First-principles data

r²SCAN gives K3EuF7 [Cm] a closest Eu–F contact distance of 2.18 Å and a closest K–F contact distance of 2.58 Å. r2SCAN+rVV10 gives C11H10F2O2 [P-1] a closest H–O contact distance of 1.02 Å, a closest C–H contact distance of 1.08 Å, a closest C–O contact distance of 1.24 Å, a closest C–F contact distance of 1.34 Å and a shortest C–C distance of 1.35 Å. r2SCAN+U predicts that Ba$_2$FeInO$_6$ [Fm$\bar{3}$m] has a closest Fe–O contact distance of 1.91 Å, a closest In–O contact distance of 2.15 Å and a closest Ba–O contact distance of 2.87 Å. r²SCAN predicts that C$_2$HfIn$_2$Ti$_3$ [P3m1] has a closest Ti–C contact distance of 2.13 Å, a closest Hf–C contact distance of 2.24 Å and a closest Ti–In contact distance of 3.02 Å. r²SCAN predicts that Ba$_2$GePd$_2$ [Fdd2] has a closest Pd–Ge contact distance of 2.61 Å and a closest Ba–Pd contact distance of 3.23 Å. r²SCAN gives WCrAsO [P4/nmm] a closest Cr–O contact distance of 1.97 Å, a closest Cr–As contact distance of 2.53 Å and a closest W–As contact distance of 2.59 Å. r²SCAN predicts that AcO$_2$SeY [P4mm] has a closest Y–O contact distance of 2.23 Å, a closest Ac–O contact distance of 2.54 Å and a closest Y–Se contact distance of 2.80 Å. r²SCAN predicts that Rh$_5$SnZr$_2$ [Pbam] has a closest Rh–Sn contact distance of 2.68 Å and a closest Zr–Rh contact distance of 2.70 Å. r²SCAN gives V4Al2CN [P-3m1] a closest V–N contact distance of 1.99 Å, a closest V–C contact distance of 2.01 Å and a closest V–Al contact distance of 2.71 Å. r²SCAN predicts that AlBa$_2$Ga$_4$Zn$_3$ [P$\bar{4}$m2] has a closest Zn–Ga contact distance of 2.64 Å, a closest Ga–Al contact distance of 2.66 Å and a closest Ba–Ga contact distance of 3.41 Å. r²SCAN gives As$_6$Ga$_2$Mg$_5$ [Pbam] a closest Ga–As contact distance of 2.45 Å, a shortest As–As distance of 2.49 Å and a closest Mg–As contact distance of 2.66 Å. r²SCAN gives NaAc2OsO6 [P21/c] a closest Os–O contact distance of 1.97 Å, a closest Na–O contact distance of 2.26 Å and a closest Ac–O contact distance of 2.50 Å. r2SCAN+U+rVV10 predicts that KMnTiCl6 [C2/c] has a closest Ti–Cl contact distance of 2.43 Å, a closest Mn–Cl contact distance of 2.51 Å and a closest K–Cl contact distance of 3.07 Å. r2SCAN+rVV10 gives Ag$_2$Cl$_6$KLa [R3] a closest Ag–Cl contact distance of 2.69 Å, a closest La–Cl contact distance of 2.80 Å and a closest K–Cl contact distance of 3.02 Å. r²SCAN predicts that niobium dioxyfluoride (NbO$_2$F) [Amm2] has a closest Nb–O contact distance of 1.80 Å and a closest Nb–F contact distance of 1.99 Å. r²SCAN gives BaLa$_2$Zn$_6$ [P6/mmm] a shortest Zn–Zn distance of 2.57 Å, a closest La–Zn contact distance of 3.29 Å and a closest Ba–Zn contact distance of 3.36 Å. r2SCAN+rVV10 gives C32H32N6O2 [P-1] a closest H–O contact distance of 1.00 Å, a closest C–H contact distance of 1.08 Å, a closest C–N contact distance of 1.34 Å, a closest C–O contact distance of 1.35 Å and a shortest C–C distance of 1.38 Å. r²SCAN gives MgPtTi [P$\bar{3}$m1] a closest Ti–Pt contact distance of 2.61 Å and a shortest Mg–Mg distance of 2.83 Å. r²SCAN gives Pd6Au5S [Immm] a closest Pd–S contact distance of 2.39 Å and a closest Pd–Au contact distance of 2.71 Å. r2SCAN+rVV10 gives Cl$_6$GaMgSc [P$\bar{3}$1c] a closest Sc–Cl contact distance of 2.49 Å, a closest Mg–Cl contact distance of 2.50 Å and a closest Ga–Cl contact distance of 2.96 Å. r2SCAN+rVV10 predicts that Br$_5$CaNaTl$_2$ [Cmc2$_1$] has a closest Na–Br contact distance of 2.73 Å, a closest Ca–Br contact distance of 2.87 Å and a closest Tl–Br contact distance of 3.21 Å. r²SCAN gives Ga$_4$La$_2$SnZn$_3$ [P$\bar{4}$m2] a closest Zn–Ga contact distance of 2.43 Å, a closest Ga–Sn contact distance of 2.71 Å and a closest La–Ga contact distance of 3.33 Å. r2SCAN+rVV10 gives CsICl4 [C2/c] a closest I–Cl contact distance of 2.52 Å and a closest Cs–Cl contact distance of 3.49 Å. r²SCAN predicts that Zr3Pt2 [P4/mbm] has a closest Zr–Pt contact distance of 2.76 Å. r2SCAN+rVV10 gives C$_2$H$_6$OSe [P$\bar{1}$] a closest C–H contact distance of 1.09 Å and a closest O–Se contact distance of 1.68 Å. r2SCAN+U gives Co$_3$Li$_2$MnO$_8$ [C2/m] a closest Co–O contact distance of 1.87 Å, a closest Li–O contact distance of 1.89 Å and a closest Mn–O contact distance of 1.89 Å. r²SCAN gives In$_2$Pt$_9$Ta [P4/mmm] a shortest Pt–Pt distance of 2.75 Å, a closest Ta–Pt contact distance of 2.75 Å and a closest Pt–In contact distance of 2.81 Å. r²SCAN gives Fe$_5$Pt$_6$V [Cmmm] a closest Fe–Pt contact distance of 2.68 Å and a closest V–Pt contact distance of 2.68 Å. r2SCAN+rVV10 predicts that Bi$_2$InMg$_2$ [P4/mbm] has a closest Mg–Bi contact distance of 3.07 Å and a closest Mg–In contact distance of 3.43 Å. r²SCAN predicts that Dy$_4$Ge$_4$InNi$_2$ [C2/m] has a closest Ni–Ge contact distance of 2.36 Å, a closest In–Ge contact distance of 2.85 Å and a closest Dy–Ge contact distance of 2.90 Å. r2SCAN+U predicts that CaMoO$_3$ [P$\bar{1}$] has a closest Mo–O contact distance of 1.92 Å and a closest Ca–O contact distance of 2.30 Å. r²SCAN gives Ni$_4$Pt$_5$ [P1] a shortest Ni–Ni distance of 2.57 Å and a closest Ni–Pt contact distance of 2.57 Å.